{"formula": "amorphous Sn34Ga33Zn33 oxide", "xc": "r²SCAN+rVV10", "remark": "a learned potential made the glass", "vibrational specific heat (harmonic, T = 500 K) [J/g·K]": 0.514, "vibrational specific heat (harmonic, T = 600 K) [J/g·K]": 0.530}
{"formula": "amorphous Al2SiO5", "case": "Cr on Al's site", "xc": "HSE06", "remark": "this method missed its lab check; a learned potential made the glass; HSE06 spreads holes too much in silica; only 2 of 6 sites gave a value", "standard deviation of the site distribution of vertical levels for the +1 to +2 transition, referenced to the valence band top [eV]": 0.07}
{"formula": "amorphous La0.63Nb0.37O1.87", "xc": "r²SCAN+rVV10", "remark": "a learned potential made the glass", "vibrational specific heat (harmonic, T = 500 K) [J/g·K]": 0.431, "vibrational specific heat (harmonic, T = 600 K) [J/g·K]": 0.442}
{"formula": "amorphous O-La-Al (20 at.% La and 20 at.% Al, balance O)", "case": "Zr_Al defect, average over sites", "xc": "r2SCAN", "remark": "the same calculation in HSE06 failed its lab check; a learned potential made the glass", "(+/0) donor level above the valence band [eV]": 3.59, "(0/−) acceptor level above the valence band [eV]": 4.20}